Simulation summary

| crystal | space group | functional | heat of formation [eV atom⁻¹] |
|---|---|---|---|
| hexagonal NbMoNi₆ | P6̄m2, #187 | PBE | -0.18 |